{"formula": "monoclinic W3HfC2N2", "sg": "C2/m", "xc": "DFT-r2SCAN", "density ρ [g/cm³]": 15.03, "mean nearest-neighbor separation [Å]": 2.193, "length of lattice vector a [Å]": 12.53, "b [Å]": 2.965, "lattice parameter c [Å]": 5.086, "β (conventional cell) [degrees]": 113.8}